First-principles data

When SrCaMgAsP (space group Cmc21) is calculated with mBEEF, the ΔH_mix relative to SrCaMgP2 (Cmc21) and SrCaMgAs2 (Cmc21) is 4.342 meV per atom.